Calculated properties

Q: What does PBE0-D3(BJ) give for gaseous IrF6?
A: The relative energy of the broken-symmetry doublet (quartet = 0) is 49.5 kJ/mol.

Task: estimate the ωB97M-V//PBE0-D3(BJ) result for gaseous Mo(acac)3 (acac: acetylacetonate).
Answer: energy of the broken-symmetry doublet relative to the quartet 63.4 kJ/mol